Computed values

According to r2SCAN ΔSCF on r2SCAN+rVV10 geometries, a surface Ti atom (bonded to 5 O, and to I of the adsorbate; 0.8 Å below the adsorbate-free surface's top heavy atom; one of 3 alike) beside intact adsorbed HfI4 on bare, unpassivated (101) surface of the anatase polymorph of TiO2 (surface coverage 0.86 nm⁻²) (remark: its lab check passed, but had no case like this; less sure, as electrons probably drifted into a level that the hole pulls down; less sure for a transition metal in a compound) has a titanium 2p3/2 core-electron binding energy shift (ΔCEBE) from the same level in the substrate of -0.47 eV and a final-state term of ΔE_B(Ti 2p3/2) relative to the substrate peak of -0.38 eV.